Computed values

Formula & Space group & Theory & Mass density [g/cc] & Formation energy with respect to competing phases [meV per atom] & Cohesion energy [eV atom⁻¹] & Total DOS at the Fermi energy [per eV per atom] \\
\hline
ordered Cs$_{0.5}$K$_{0.5}$ & P$\bar{6}$m2 & GGA-PBE & 1.52 & 24 & 0.77 & 1.06 \\